DFT results

With r2SCAN meta-GGA, we obtain for Sb3Al2PAs4 in R3m a formation energy per atom of -0.1 eV/atom. Calculations on Zr2SnS6 in C2/m with rVV10 yield a formation energy per atom of -1.3 eV/atom.